DFT results

DFT (r2SCAN) predicts that an O atom (bonded to 2 In and 2 Zn; 2.90 Å from the defect) at an O vacancy holding one H (charge -1; as H on metal; the missing O was bonded to 2 In, 1 Ga and 1 Zn; nearest metals In at 1.8 Å, In at 1.9 Å, In at 2.7 Å, In at 3.3 Å and Ga at 3.6 Å) in amorphous In-Ga-Zn oxide (In:Ga:Zn = 5:1:3) (remark: such values missed their lab check; a learned potential made the glass; it may ionize in a larger cell; metals trap two of the electrons, and in HSE06 such forms are almost never as stable as charge +1) has a quadrupole coupling C_Q of ¹⁷O of -1.83 MHz and a field-gradient asymmetry η of 0.89.

DFT (r2SCAN) predicts that an O atom (bonded to 2 Ga and 1 Zn; 3.19 Å from the defect) at an O vacancy (charge 0; the missing O was bonded to 1 In, 1 Ga and 2 Zn; nearest metals Ga at 1.6 Å, Zn at 1.9 Å, Zn at 2.5 Å, In at 2.5 Å and Ga at 3.5 Å) in a-InGaZnO4 (cooling rate 3 K/ps) (remark: such values missed their lab check; a learned potential made the glass) has a quadrupole coupling C_Q of ¹⁷O of 4.14 MHz and a field-gradient asymmetry η of 0.45.

DFT (r2SCAN) gives an O atom (bonded to 4 In at 2.10 to 2.39 Å) in amorphous In2O3 (defect-free, quenched sample 3) (remark: such values missed their lab check; a learned potential made the glass) a quadrupole coupling C_Q of ¹⁷O of 2.77 MHz and a field-gradient asymmetry η of 0.29.

HSE06 on r2SCAN geometries gives an O atom (bonded to 1 In, 1 Ga and 1 Zn; 3.62 Å from the defect) at interstitial H (charge +1; as a hydroxyl; nearest metals Zn at 2.5 Å, In at 2.5 Å, Ga at 2.5 Å, Zn at 2.6 Å and In at 2.7 Å) in amorphous In-Ga-Zn oxide (In:Ga:Zn = 1:3:2) (remark: such values missed their lab check; a learned potential made the glass) a quadrupole coupling C_Q of ¹⁷O of -2.28 MHz.

HSE06 on r2SCAN geometries predicts that an O atom (bonded to 3 In at 2.06 to 2.11 Å) in amorphous In-Ga-Zn oxide (In:Ga:Zn = 4:2:3) (defect-free, quenched sample 6) (remark: such values missed their lab check; a learned potential made the glass) has a quadrupole coupling C_Q of ¹⁷O of 4.83 MHz.

LAK on r2SCAN geometries predicts that an O atom (bonded to 3 In and 1 Ga; 3.04 Å from the defect) at an O vacancy holding one H (charge +1; as H on metal; the missing O was bonded to 1 In, 1 Ga and 2 Zn; nearest metals In at 1.9 Å, Zn at 2.0 Å, Zn at 2.1 Å, Ga at 2.2 Å and Ga at 3.6 Å) in amorphous In-Ga-Zn-O (In:Ga:Zn = 2:1:1) (remark: such values missed their lab check; a learned potential made the glass) has a quadrupole coupling C_Q of ¹⁷O of -2.62 MHz.